| Compound | Space group | Functional | Result |
|---|---|---|---|
| La2Pd4InGe3 (lanthanum palladium indium germanide) | P-4m2, #115 | r²SCAN | closest Pd–Ge contact distance 2.47 Å; closest Pd–In contact distance 2.66 Å; closest La–Pd contact distance 3.31 Å |
| BaCa2PbCl8 (barium calcium lead chloride) | P2/m, #10 | r²SCAN+rVV10 | mean Bader effective charge Q_B of Ba 1.62 e; mean Bader effective charge Q_B of Ca 1.62 e; mean Bader effective charge Q_B of Pb 1.36 e; mean Bader effective charge Q_B of Cl -0.78 e |
| Ba4YRe2O12 (barium yttrium rhenium oxide) | R-3m, #166 | r²SCAN | mean Bader effective charge Q_B of Ba 1.62 e; mean Bader effective charge Q_B of Y 2.19 e; mean Bader effective charge Q_B of Re 2.96 e; mean Bader effective charge Q_B of O -1.22 e |
| Mg5IrAg intermetallic | P4/mmm, #123 | r²SCAN | elastic constant C11 122 GPa; elastic constant C12 27.6 GPa; elastic constant C13 51.1 GPa; elastic constant C33 84.0 GPa; elastic constant C44 38.1 GPa; elastic constant C66 20.5 GPa |
| Fe2PdBr6Cl2 | P-3, #147 | r²SCAN+U+rVV10 | depth of the other spin channel's band edge below the valence band maximum 0.48 eV; energy separation between the spin-up and spin-down conduction band minima 0.40 eV |
| SnSbAs | Imm2 | r²SCAN+rVV10 | atomic volume 26 Å³/atom |
| Y2Fe4RhB4 | Fmmm | r²SCAN | mean Bader effective charge Q_B of Y 1.72 e; mean Bader effective charge Q_B of Fe 0.03 e; mean Bader effective charge Q_B of Rh -0.88 e; mean Bader effective charge Q_B of B -0.67 e |
| Nb6Si5 (niobium silicide) | Ibam, #72 | r²SCAN | atomic volume 16 Å³/atom |